Simulation summary

1. sapphire (Al₂O₃), defect pair of Ga incorporated on the Al sublattice and Zr incorporated on the Al sublattice (GaAl–ZrAl), lowest-energy configuration for each charge state: r2SCAN (remark: not checked against measurements) relaxation volume (charge +1, Fermi level at the valence band top) 13.6 Å³, relaxation volume (charge +1, Fermi level at the conduction band bottom) 21.5 Å³, slope of the formation energy with tensile biaxial strain in the (001) plane (charge +1, Fermi level at the valence band top) -312 meV/%, slope of the formation energy with tensile strain under uniaxial stress along [100] (charge +1, Fermi level at the valence band top) -110 meV/%
2. Al substituting for W at the tetragonal WSi₂(110)/N-terminated TiN(111) coincidence interface, 1 solute per 0.71 nm², 4:9 surface unit cell match, twist angle 0.2°, TiN strain 1.2% and 0.4%: r2SCAN (remark: this method missed its lab check; an idealized interface, with no sites tried inside the TiN; the fracture surfaces are metastable) Rice-Wang change in the work of separation per solute atom (negative if embrittling) (solute on the TiN fracture surface) -1.39 eV, change in the work of separation per area (solute on the TiN fracture surface) -0.31 J/m²
3. Hf(CH3NCH2)(N(CH3)2)2Cp adsorbed on Si-terminated HfSi(210) (axes b < c < a): rev-vdW-DF2 (remark: this method missed its lab check) formation energy (against Hf(s), CH4(g), NH3(g) and H2(g)) 7.28 eV
4. bare (110) face of In₀.₅Ga₀.₅As, Si atom (in ClH2Si; bonded to 2 H and Cl, and to As of the surface) of reacted SiH2Cl2 (split into ClH2Si (on As) and Cl (on Ga)), surface concentration Γ = 0.69 nm⁻²: HSE06 ΔSCF on r2SCAN+rVV10 geometries (remark: not checked against measurements; the alloy is an ordered stand-in; other products may be lower) core-level Si 2p3/2 binding-energy shift (relative to Si bonded to 2 H and 2 Cl in gaseous SiH2Cl2) -2.53 eV
5. tetragonal WSi₂ (No. 139), freestanding 1.14-nm-thick (110)-oriented thin film, 5 atomic layers thick, top surface covered by an ordered chlorine overlayer at 5.6 atoms nm⁻², T = 300 K, current ∥ [11̄0]: PBEsol + non-self-consistent spin-orbit coupling on rescaled r2SCAN geometries (remark: not checked against measurements) ballistic conductance per width (Fermi level shifted by -0.2 eV) 5.47 G₀/nm, ballistic conductance per width (Fermi level shifted by -0.1 eV) 5.73 G₀/nm, ballistic conductance per width (Fermi level shifted by +0.1 eV) 5.44 G₀/nm, ballistic conductance per width (Fermi level shifted by +0.2 eV) 5.76 G₀/nm
6. the aqueous conversion of [Ce(C6H6NO6)(H2O)5] (distorted capped square antiprismatic, doublet, ligand bound by 1 amine N and 3 carboxyl O) to [Ce(C6H6NO6)(H2O)2] (trigonal prismatic, doublet, ligand bound by 1 amine N and 3 carboxyl O), balanced by liquid water; ligand, in any protonation state: nitrilotriacetate: r2SCAN-D4/SMD//B3LYP-D4 with no outer waters (remark: not checked against measurements; Ce's f orbital was held fixed, which can move it by several kJ/mol) standard Gibbs energy change at 25 °C 10.9 kJ/mol
7. Nb3Al (Pm-3n), free-standing 0.64 nm thick (111) film, 9 atomic layers, both faces Al-terminated: r2SCAN (remark: not checked against measurements) excess energy over the bulk crystal (0 K, surplus atoms referred to Al metal) 0.683 eV/atom, excess energy per nominal surface area (0 K, surplus atoms referred to Al metal) 1.98 J/m²
8. clean (100) surface of germanium with p(2×2) ordering of buckled dimers, Cl atom (bonded to Ge of the surface) of the adsorbed product of the step SiCl3* → SiCl2* + Cl* (earlier: Si2Cl6 dissociates at its bond to SiCl3; SiCl3 = trichlorosilyl), surface concentration Γ = 0.78 nm⁻²: r2SCAN ΔSCF on r2SCAN+rVV10 geometries (remark: not checked against measurements; the product may have lower forms) core-level Cl 2p3/2 binding-energy shift (relative to Cl bonded to Si in gaseous Si2Cl6) -3.38 eV, initial-state part of the Cl 2p3/2 shift (relative to Cl bonded to Si in gaseous Si2Cl6) -1.22 eV, final-state (screening) part of the Cl 2p3/2 shift (relative to Cl bonded to Si in gaseous Si2Cl6) -2.16 eV
9. monoclinic ZrO₂, Mn incorporated on the Zr sublattice (MnZr), charge 0, spin 3/2, about C1 symmetry, nucleus: Zr with 7 O at 2.06 to 2.28 Å, 3.3 Å from the atom with the most spin: HSE06 (remark: hardly checked against measurements for such a metal; the isotropic part lacks core polarization) axial ⁹¹Zr hyperfine coupling b (A∥ = a + 2b) -0.46 MHz
10. an O vacancy with added F near the interface of Si4O5N2 on Si(001), 0.6 Å into the Si from interface 2: r2SCAN (remark: one site in one model; the same calculation in HSE06 missed its lab check) transition level above valence band of Si (+1/0) 0.24 eV, transition level above valence band of Si (0/-1) 0.67 eV
11. α-cristobalite SiO₂(101) surface with 4.9 single silanol groups per nm², band of the C-C stretch of CH3 bonded to C (mixed with the rock of CH3 bonded to C; the 2nd highest in wavenumber of 3 such; one mode per cell) at the reacting site after the step O-H* + Mo(NtBu)2(NMe2)2 → O-Mo(NtBu)2(NMe2)* + HNMe2, 1.6 nm² supercell: PBEsol (remark: not checked against measurements; the product may have lower forms) infrared intensity (per cell, field normal to the surface) 15 km/mol
12. cubic SiC (No. 216), under uniaxial strain perpendicular to (110), in-plane lattice parameters fixed: r2SCAN volume change (at 18% tensile strain) 18.0 %, volume change (at 21% tensile strain) 21.0 %, volume change (at 24% tensile strain) 24.0 %, volume change (at 27% tensile strain) 27.0 %, volume change (at 30% tensile strain) 30.0 %, volume change (at 33% tensile strain) 33.0 %
13. surface reaction CH₃CH(CH₃)NC(CH₂)NC(CH₂)CH₃* → CH₃C(CH₂)NC(CH₂)NC(CH₃)CH₃* + H* over η2-CuAl(001) (Al/Cu termination, b < c < a setting): RPBE//rev-vdW-DF2 activation barrier from the adsorbed reactant 1.40 eV
14. P42/nmc tetragonal HfO₂, Lu on 6.25% of cation sites, compensating O vacancies on 1.56% of O sites, ε_xx = ε_yy = 0% referred to the polar phase's (111) plane, this phase's own lowest-energy orientation, one SQS realization, Hf₃₀Lu₂O₆₃: LDA (remark: not checked against measurements) mean optical permittivity 5.14
15. β-Si₃N₄(0001) surface terminated with 6.0 OH and 6.0 NH per nm², band of the symmetric Hf-Cl stretch of Cl bonded to Hf (one mode per cell) at the reacting site after the step O-H* + HfCl4 → O-HfCl3* + HCl, 1.5 nm² supercell: rev-vdW-DF2 (remark: not checked against measurements; the product may have lower forms; less sure, as it couples to atoms that were held) infrared intensity (per cell, field normal to the surface) 7.5 km/mol
16. non-crystalline In–Ga–Zn oxide with [In]:[Ga]:[Zn] = 3:2:1, Ga atom (bonded to 4 O; 3.64 Å from the defect) at an O vacancy (charge +2; the missing O was bonded to 2 In, 1 Ga and 1 Zn; nearest metals Ga at 2.0 Å, In at 2.1 Å, Zn at 2.2 Å, In at 2.2 Å and In at 3.4 Å): r2SCAN (remark: not checked against measurements; a learned potential made the glass; without the cell's charged background, about 0.2 eV higher per unit of positive charge; with the core hole its sign may differ) initial-state Ga 1s binding-energy shift (relative to its element's mean in the defect-free film) 0.30 eV, initial-state Ga 1s binding-energy shift (relative to the same atom without the defect) 0.24 eV
17. bimolecular gas-phase insertion step SiHCl + ScBr₃ → Sc(SiHBrCl)Br₂: ωB97X-D3(BJ) (remark: a species has a lower isomer; the bond is only partly broken in the product) Hirshfeld charge on the Sc in the product 0.40 e, Hirshfeld charge on the Si in the product 0.19 e
18. non-crystalline In–Ga–Zn oxide with [In]:[Ga]:[Zn] = 2:1:3, O atom (neighbours Zn at 1.90 Å (which has 4 O), Zn at 1.98 Å (4 O), Zn at 2.00 Å (4 O), Ga at 2.11 Å (5 O)), defect-free, melt-quenched sample 3, broadened by 1 eV, energy scale aligned to the experimental peak of ZnO: r2SCAN with a full core hole (remark: not checked against measurements; a learned potential made the glass) peak cross-section of the O K-edge absorption (1st of 3 peaks) 0.93 Mb, peak cross-section of the O K-edge absorption (2nd of 3 peaks) 0.89 Mb, peak cross-section of the O K-edge absorption (3rd of 3 peaks) 0.47 Mb
19. amorphous Ga-Zn oxide (Ga:Zn = 2:1), Ga atom (bonded to 4 O at 1.82 to 1.88 Å) (the 4th highest in coupling of 4 such), defect-free, quenched sample 3: r2SCAN (remark: such values missed their lab check; a learned potential made the glass) quadrupole coupling C_Q of ⁷¹Ga -14.6 MHz, field-gradient asymmetry η 0.82
20. the aqueous oxidation of the Si-H bond of Si(SiH3)F2-H (a cluster model of silicon) by H2SO5, 3 further explicit waters, etchant at 1 mol/L, its parts already together, multistep oxidation: ωB97M-V/SMD//B3LYP-D4 (remark: this method missed its lab check) gas-phase electronic part of the Gibbs energy barrier at 25 °C 110.1 kJ/mol, continuum solvation part of the Gibbs energy barrier at 25 °C -68.0 kJ/mol, zero-point part of the Gibbs energy barrier at 25 °C 2.1 kJ/mol, thermal enthalpy part of the Gibbs energy barrier at 25 °C -0.7 kJ/mol, entropic (-TΔS) part of the Gibbs energy barrier at 25 °C 53.7 kJ/mol
21. the reaction Ir(MeCp)(cod)* → Ir(cyclo[CCH2CH2CHCHCH2CH2CH])(MeCp)* + H* on Ir(211) precovered with 7.7 NH per nm², 1.82 nm² cell, cod: 1,5-cyclooctadiene: harmonic transition-state theory on rev-vdW-DF2 (remark: this method missed its lab check on clean surfaces' barriers; DFT didn't follow the whole path; may be too fast, as any rise to the separated fragments isn't counted) log10 of the forward rate constant in s⁻¹ (200 °C) 1.4, log10 of the forward rate constant in s⁻¹ (300 °C) 2.7, log10 of the forward rate constant in s⁻¹ (400 °C) 3.6
22. indium gallium oxide (amorphous, 1 In per 5 Ga), O atom (neighbours Ga at 1.87 Å (which has 4 O), Ga at 1.89 Å (5 O), Ga at 1.99 Å (5 O)), defect-free, melt-quenched sample 5: HSE06 ΔSCF on r2SCAN geometries (remark: not checked against measurements; a learned potential made the glass) core-level O 1s binding-energy shift (relative to its element's mean in the defect-free film) -0.12 eV
23. cubic GaP (No. 216), Si_P substitutional defect at a 90° Shockley partial with P core, Burgers vector 1/6⟨112⟩, line along ⟨110⟩, glide plane (111), core structure: glide set, with the double-period reconstruction, one defect per 15.4 Å of line: dielectric-dependent r2SCAN hybrid on r2SCAN geometries (remark: the same calculation in r2SCAN missed its lab check in Si; includes the potential of a charged line, which depends on the cell) binding energy to the dislocation (positive if they attract, charge -1) 1.26 eV
24. a shorted capacitor of polar (Pca21) Hf0.5Zr0.5O2 (001) between W(110) electrodes, 8 cation planes thick, ordered alloy, bcc W strained to fit the film, abrupt single-domain model, polarization counted from cubic fluorite, with 1/2 O added and 1/2 H added for each outermost cation at its top interface: PBEsol on r2SCAN+rVV10 geometries (remark: not checked against measurements) difference between the polarities in the two interfaces' mean electron barrier (polarized up minus down) -0.17 eV